Computed values

Within PBE+D3, Al12As9Sb2P (Pm) (remark: doubtful: it includes the strain energy of another functional's geometry) is found to have an E_mix (ref. Al4As3Sb and Al4As3P, both Pmm2) of 4.237 meV atom⁻¹.